cubic MnNiGe in F-43m was studied in r²SCAN, where its net magnetic moment equals 1.13 μB/atom.
Within r2SCAN+rVV10, orthorhombic ZnBi in Pbca (no spin) is found to have a density of 8.62 g/cm³, a cohesive energy of 2.01 eV/atom and a states at Fermi level of 0.044 per eV per atom.
monoclinic CuGaO in P21/m was studied in r²SCAN, where its volume equals 11.4 Å³/atom.
triclinic Cu5MoO4 in P-1 was studied in r²SCAN, where its net magnetic moment equals 0.00 μB/atom.
monoclinic WMo3N6 in C2/m was studied in r²SCAN, where its formation energy equals -0.56 eV/atom.
Within r²SCAN, hexagonal ScTiFe3Si (21-30) in P63mc is found to have a work function of 3.80 eV.
CaBi2O6 in P-31m was studied in G0W0@r2SCAN (with r2SCAN's spin-orbit coupling added), where its calculated least direct gap by G0W0 with spin-orbit coupling equals 3.12 eV and its calculated excess of the least direct gap over the band gap by G0W0 with spin-orbit coupling equals 0.21 eV.
Within r²SCAN, tetragonal Lu2Zn2O5 in P42/m is found to have a volume of 13.0 Å³/atom.